Computed values

r2SCAN predicts that a (010)-oriented surface of Al$_{10}$Ge$_{2}$O$_{19}$ (Cmc2$_{1}$) (top layer AlO$_{2}$, then Al) has a surface energy of 1.66 J/m².
r2SCAN+rVV10 gives a (110)-oriented surface of SnHgRb$_{2}$Te$_{4}$ (I$\bar{4}$2m) (top layer half a layer of Rb, then Te) a surface energy of 0.30 J/m².
r2SCAN predicts that a (211)-oriented surface of Fe$_{5}$Si$_{3}$ (Im$\bar{3}$m) (top layer half a layer of Fe$_{2}$Si$_{2}$, then Fe$_{3}$Si) has a surface energy of 2.24 J/m².
r2SCAN gives a (001)-oriented surface of AlZn$_{3}$Sr$_{3}$ (C2/m) (top layer SrZn, then SrZn and Sr) a surface energy of 0.59 J/m².
r2SCAN+rVV10 predicts that the (116) surface of AgIn2SbTe2 (I-4m2) (ending in AgIn2SbTe2 over AgIn2SbTe2) has a surface energy of 0.44 J/m².
r2SCAN gives the (110) surface of chalcopyrite CuInS2 (I-42d) (ending in S over CuIn) a surface energy of 0.52 J/m².
r2SCAN gives a (101)-oriented surface of Sn$_{2}$Ni$_{3}$ (Pnma) (top layer Sn, then 2 Ni) a surface energy of 1.42 J/m².
r2SCAN gives a (10$\bar{1}$0)-oriented surface of CdMg$_{2}$O$_{3}$ (P$\bar{3}$m1) (top layer O (out of MgO), then Mg (out of MgO) and CdO) a surface energy of 1.88 J/m².
r2SCAN gives a (100)-oriented surface of BaTeF$_{6}$ (Fdd2) (top layer F, then F and Ba) a surface energy of 0.32 J/m².
r2SCAN gives a (10$\bar{1}$1)-oriented surface of KLaFeC$_{6}$N$_{6}$ (P$\bar{3}$1c) (top layer half a layer of FeN$_{2}$, then K) a surface energy of 0.72 J/m².
r2SCAN+rVV10 predicts that the (101) surface of Sn2(BF4)F3 (Pnma) (ending in 2 F over B) has a surface energy of 0.17 J/m².
r2SCAN gives a (100)-oriented surface of V$_{5}$Ge$_{3}$ (I4/mcm) (top layer V, then Ge) a surface energy of 2.06 J/m².
r2SCAN+rVV10 predicts that the (0001) surface of Tb5Sb3 (P63/mcm) (ending in half a plane of Tb over Tb3Sb3) has a surface energy of 1.15 J/m².
r2SCAN predicts that a (011)-oriented surface of KPO$_{3}$NH$_{3}$ (P2$_{1}$/c) (top layer O, then OH) has a surface energy of 0.31 J/m².
r2SCAN predicts that the (01-12) surface of Sr4BiO6 (R-3c) (ending in half a plane of Bi over O) has a surface energy of 0.63 J/m².
r2SCAN gives a (121)-oriented surface of Ni$_{4}$Zr$_{2}$ScSi$_{4}$ (Immm) (top layer Ni, then Si) a surface energy of 1.84 J/m².